Calculated properties

crystal; symmetry; system; method; remark; specific surface energy [J m⁻²]
KNa9In2O8; Pnma; (110) surface; r2SCAN meta-GGA; may be polar; 0.85
InK3P2; #72; (211)-oriented surface; r2SCAN meta-GGA; -; 0.31
TbGaF4; Cm; (112) surface; r2SCAN meta-GGA; perhaps lowered by a distortion; 0.25
Ag2BaS2; #62; (012)-oriented surface; r2SCAN+rVV10; -; 0.72
BIrO3; #182; (0001)-oriented surface; r2SCAN meta-GGA; -; 1.34
Ta3C2H; #160; (01-18)-oriented surface; r2SCAN meta-GGA; -; 2.10
Al2Ga4P4S3; #44; (010)-oriented surface; r2SCAN meta-GGA; -; 0.77
B1 FK; -; (100)-oriented surface; r2SCAN meta-GGA; -; 0.23
AgPSe4Zn; #82; (101)-oriented surface; r2SCAN+rVV10; perhaps lowered by a distortion; 0.48
In4Ge4O13F; F-43m; (331) surface; r2SCAN+rVV10; -; 1.14
F7PSi; #31; (301)-oriented surface; r2SCAN+rVV10; -; 0.10
Li3Lu4Na3O9; #160; (0001)-oriented surface; r2SCAN meta-GGA; may be polar; 2.07
Cs2F6Hf; #164; (10-10)-oriented surface; r2SCAN meta-GGA; -; 0.20
TlAuGeTe3; Cmcm; (131) surface; r2SCAN meta-GGA; -; 0.12
As4CuGaSi2; #121; (110)-oriented surface; r2SCAN meta-GGA; may be polar; 0.75
tetragonal BaMoO4; -; (112)-oriented surface; r2SCAN meta-GGA; -; 0.50
Bi2FeGaO6; R3; (02-21) surface; r2SCAN+U; -; 0.95
Cu6Ga5Mn13Te24; #21; (001)-oriented surface; r2SCAN+rVV10; -; 0.65
Pd2Zr; #139; (112)-oriented surface; r2SCAN meta-GGA; -; 1.73
C2H6B2F2; #2; (2-21)-oriented surface; r2SCAN+D4; -; 0.10
GeI5La4; #12; (100)-oriented surface; r2SCAN+rVV10; -; 0.23
CdZnGe2As4; I-4; (101) surface; r2SCAN meta-GGA; -; 0.63
Bi2O7Ti2; #76; (112)-oriented surface; r2SCAN meta-GGA; -; 0.71
Sn3W2O9; P213; (110) surface; r2SCAN meta-GGA; -; 0.28
Bi2CMg6; #225; (110)-oriented surface; r2SCAN meta-GGA; -; 0.73
F6GaIn2Li; #225; (110)-oriented surface; r2SCAN meta-GGA; -; 0.17
BiCu3La3Sb3; #5; (001)-oriented surface; r2SCAN meta-GGA; -; 1.00
AgHg2InS4; #121; (001)-oriented surface; r2SCAN+rVV10; -; 0.30
CaSnO3; Pnma; (140) surface; r2SCAN meta-GGA; -; 1.51
C3Cr2U2; #12; (001)-oriented surface; r2SCAN meta-GGA; -; 2.00
V5Mn7Fe4; P-43m; (211) surface; r2SCAN meta-GGA; -; 2.20
Cu4KS3; #123; (103)-oriented surface; r2SCAN meta-GGA; perhaps lowered by a distortion; 0.32